Calculated properties

PET-OMAD-S (machine-learned potential) gives chalcopyrite CuGaS2 an elastic constant C44 of 48.36 GPa, a highest zone-centre vibration of the computed cell of 350.6 cm⁻¹, a Poisson's ratio (Hill average) of 0.320, a longitudinal speed of sound in a polycrystal of 5.351 km/s, a transverse speed of sound in a polycrystal of 2.752 km/s and an elastic Debye temperature of 348.3 K. Measurements on it find a Debye temperature of 356 K (single crystal).

GGA-PBEsol gives AgIn5S4Se4 [P-42m] an elastic constant C44 of 17.85 GPa, a Poisson's ratio (Hill average) of 0.290, a longitudinal speed of sound in a polycrystal of 3.127 km/s, a transverse speed of sound in a polycrystal of 1.701 km/s and an elastic Debye temperature of 189.7 K.

GGA-PBEsol gives Sn3Si11 [R3m] an elastic constant C44 of 41.74 GPa, a Poisson's ratio (Hill average) of 0.256, a Vickers hardness (empirical estimate) of 6.657 GPa, a longitudinal speed of sound in a polycrystal of 6.239 km/s, a transverse speed of sound in a polycrystal of 3.571 km/s and an elastic Debye temperature of 416.4 K.

PET-OMAD-S (machine-learned potential) gives Zr4AlC2As [P-6m2] an elastic constant C44 of 103.4 GPa, a Poisson's ratio (Hill average) of 0.241, a longitudinal speed of sound in a polycrystal of 6.274 km/s, a transverse speed of sound in a polycrystal of 3.665 km/s and an elastic Debye temperature of 475.6 K.

GGA-PBEsol predicts that Rb2SCl6 [Fm-3m] has an elastic constant C44 of 9.47 GPa, a Poisson's ratio (Hill average) of 0.258, a longitudinal speed of sound in a polycrystal of 2.901 km/s, a transverse speed of sound in a polycrystal of 1.656 km/s and an elastic Debye temperature of 183.7 K.

GGA-PBEsol predicts that Al6Sn5 [R-3c] has an elastic constant C44 of 27.32 GPa, a Poisson's ratio (Hill average) of 0.265, a longitudinal speed of sound in a polycrystal of 4.552 km/s, a transverse speed of sound in a polycrystal of 2.575 km/s and an elastic Debye temperature of 292.7 K.

MACE-MPA-0 (machine-learned potential) gives CaLaRu2Sn2 [P4mm] an elastic constant C44 of 20.96 GPa, a Poisson's ratio (Hill average) of 0.289, a longitudinal speed of sound in a polycrystal of 3.778 km/s, a transverse speed of sound in a polycrystal of 2.059 km/s and an elastic Debye temperature of 233.9 K.

SevenNet-0 (machine-learned potential) gives Ga2Al4P5As [P3m1] an elastic constant C44 of 27.68 GPa, a Poisson's ratio (Hill average) of 0.323, a Vickers hardness (empirical estimate) of 4.717 GPa, a longitudinal speed of sound in a polycrystal of 6.207 km/s, a transverse speed of sound in a polycrystal of 3.172 km/s and an elastic Debye temperature of 381.9 K.

r²SCAN predicts that TiPtPd2 [P4/mmm] has an elastic constant C44 of 126.8 GPa, a Poisson's ratio (Hill average) of 0.291, a longitudinal speed of sound in a polycrystal of 5.335 km/s, a transverse speed of sound in a polycrystal of 2.896 km/s and an elastic Debye temperature of 391.0 K.

MACE-MPA-0 (machine-learned potential) gives NbRuCu [P63/mmc] an elastic constant C44 of 33.34 GPa, a Poisson's ratio (Hill average) of 0.381, a longitudinal speed of sound in a polycrystal of 5.643 km/s, a transverse speed of sound in a polycrystal of 2.477 km/s and an elastic Debye temperature of 341.4 K.

MACE-MPA-0 (machine-learned potential) predicts that MoNi2 [P6/mmm] has an elastic constant C44 of 59.98 GPa, a Poisson's ratio (Hill average) of 0.342, a longitudinal speed of sound in a polycrystal of 6.322 km/s, a transverse speed of sound in a polycrystal of 3.100 km/s and an elastic Debye temperature of 448.6 K.

PET-OMat-S (machine-learned potential) predicts that Y3PdZn2 [P4/mmm] has an elastic constant C44 of 32.73 GPa, a Poisson's ratio (Hill average) of 0.295, a longitudinal speed of sound in a polycrystal of 4.180 km/s, a transverse speed of sound in a polycrystal of 2.253 km/s and an elastic Debye temperature of 265.5 K.

HSE predicts that Mn2OsSn [F-43m] has an elastic constant C44 of 109.7 GPa, a largest spin moment on one atom of 4.259 μB, a Poisson's ratio (Hill average) of 0.369, a longitudinal speed of sound in a polycrystal of 4.337 km/s, a transverse speed of sound in a polycrystal of 1.977 km/s and an elastic Debye temperature of 262.7 K.

PET-OMat-S (machine-learned potential) predicts that ordered Hg0.4Cd0.6S0.4Te0.6 [R3m] has an elastic constant C44 of 10.92 GPa, a Poisson's ratio (Hill average) of 0.346, a longitudinal speed of sound in a polycrystal of 3.036 km/s, a transverse speed of sound in a polycrystal of 1.473 km/s and an elastic Debye temperature of 154.5 K.

GGA-PBEsol predicts that VIr3 [Pm-3m] has an elastic constant C44 of 288.6 GPa, a Poisson's ratio (Hill average) of 0.231, a longitudinal speed of sound in a polycrystal of 5.932 km/s, a transverse speed of sound in a polycrystal of 3.510 km/s and an elastic Debye temperature of 484.0 K.

PET-MAD-S 1.6 (machine-learned potential) gives ordered ZrIn0.5Al0.5 [P4/mmm] an elastic constant C44 of 74.26 GPa, a Poisson's ratio (Hill average) of 0.264, a longitudinal speed of sound in a polycrystal of 4.984 km/s, a transverse speed of sound in a polycrystal of 2.821 km/s and an elastic Debye temperature of 340.9 K.

PET-OMat-S (machine-learned potential) gives ordered InP0.25As0.5Sb0.25 [I-42m] an elastic constant C44 of 33.87 GPa, a Poisson's ratio (Hill average) of 0.273, a Vickers hardness (empirical estimate) of 3.787 GPa, a longitudinal speed of sound in a polycrystal of 3.927 km/s, a transverse speed of sound in a polycrystal of 2.195 km/s and an elastic Debye temperature of 233.2 K.

vdW-DF3-opt2 gives ZnCdHg2Te4 [P-42m] an elastic constant C44 of 19.36 GPa, a Poisson's ratio (Hill average) of 0.349, a longitudinal speed of sound in a polycrystal of 2.960 km/s, a transverse speed of sound in a polycrystal of 1.425 km/s and an elastic Debye temperature of 147.5 K.

PET-OMat-S (machine-learned potential) predicts that Hg2PtCu3 [P-3m1] has an elastic constant C44 of 19.08 GPa, a Poisson's ratio (Hill average) of 0.433, a longitudinal speed of sound in a polycrystal of 3.232 km/s, a transverse speed of sound in a polycrystal of 1.113 km/s and an elastic Debye temperature of 150.9 K.

DFT-LDA gives ZrPtGe [F-43m] an elastic constant C44 of 82.23 GPa, a Poisson's ratio (Hill average) of 0.326, a longitudinal speed of sound in a polycrystal of 4.979 km/s, a transverse speed of sound in a polycrystal of 2.531 km/s and an elastic Debye temperature of 316.6 K.

MACE-MPA-0 (machine-learned potential) predicts that Y3Fe2Zn [P4/mmm] (remark: doubtful: it relaxed to a cell whose proportions differ from the given one's by over 8%) has an elastic constant C44 of 31.26 GPa, a Poisson's ratio (Hill average) of 0.225, a longitudinal speed of sound in a polycrystal of 3.969 km/s, a transverse speed of sound in a polycrystal of 2.364 km/s and an elastic Debye temperature of 281.9 K.

PET-MAD-S 1.6 (machine-learned potential) gives HfTa2Nb3C6 [P4mm] an elastic constant C44 of 107.5 GPa, a Poisson's ratio (Hill average) of 0.243, a longitudinal speed of sound in a polycrystal of 6.482 km/s, a transverse speed of sound in a polycrystal of 3.775 km/s and an elastic Debye temperature of 554.1 K.

GGA-PBEsol gives ordered Ga0.6Al0.4P0.8Sb0.2 [R3m] an elastic constant C44 of 37.15 GPa, a Poisson's ratio (Hill average) of 0.268, a Vickers hardness (empirical estimate) of 6.209 GPa, a longitudinal speed of sound in a polycrystal of 5.781 km/s, a transverse speed of sound in a polycrystal of 3.256 km/s and an elastic Debye temperature of 386.2 K.

GGA-PBEsol gives ordered Ta0.5Nb0.5W3 [P4/mmm] an elastic constant C44 of 119.4 GPa, a Poisson's ratio (Hill average) of 0.307, a longitudinal speed of sound in a polycrystal of 5.104 km/s, a transverse speed of sound in a polycrystal of 2.692 km/s and an elastic Debye temperature of 355.3 K.

r²SCAN gives Fe8B3C [P422] (remark: doubtful) an elastic constant C44 of 121.6 GPa, a Poisson's ratio (Hill average) of 0.271, a longitudinal speed of sound in a polycrystal of 7.471 km/s, a transverse speed of sound in a polycrystal of 4.186 km/s and an elastic Debye temperature of 665.6 K.

SevenNet-l3i5 (machine-learned potential) gives Ti4CuAl3 [P3m1] an elastic constant C44 of 32.04 GPa, a Poisson's ratio (Hill average) of 0.414, a longitudinal speed of sound in a polycrystal of 5.436 km/s, a transverse speed of sound in a polycrystal of 2.084 km/s and an elastic Debye temperature of 277.4 K.

MACE-MPA-0 (machine-learned potential) gives ordered Ni3Te1.5Se0.5 [R3] an elastic constant C44 of 33.14 GPa, a Poisson's ratio (Hill average) of 0.312, a longitudinal speed of sound in a polycrystal of 4.096 km/s, a transverse speed of sound in a polycrystal of 2.140 km/s and an elastic Debye temperature of 277.1 K.

PET-OMat-S (machine-learned potential) gives Rb3KSe2 [P-4m2] an elastic constant C44 of 5.90 GPa, a Poisson's ratio (Hill average) of 0.300, a longitudinal speed of sound in a polycrystal of 2.835 km/s, a transverse speed of sound in a polycrystal of 1.516 km/s and an elastic Debye temperature of 143.6 K.

PET-OMat-S (machine-learned potential) predicts that BaEu4Cd [P4/mmm] has an elastic constant C44 of 12.42 GPa, a Poisson's ratio (Hill average) of 0.198, a longitudinal speed of sound in a polycrystal of 2.163 km/s, a transverse speed of sound in a polycrystal of 1.328 km/s and an elastic Debye temperature of 124.8 K.

rVV10 predicts that L21 TiPd2In has an elastic constant C44 of 61.38 GPa and a Poisson's ratio (Hill average) of 0.403.

DFT-LDA gives VWTiRu [F-43m] an elastic constant C44 of 79.18 GPa, a Poisson's ratio (Hill average) of 0.338, a longitudinal speed of sound in a polycrystal of 5.798 km/s, a transverse speed of sound in a polycrystal of 2.870 km/s and an elastic Debye temperature of 399.3 K.

SevenNet-0 (machine-learned potential) gives MoNiGe [P-6m2] an elastic constant C44 of 55.65 GPa, a Poisson's ratio (Hill average) of 0.391, a longitudinal speed of sound in a polycrystal of 5.712 km/s, a transverse speed of sound in a polycrystal of 2.414 km/s and an elastic Debye temperature of 338.1 K.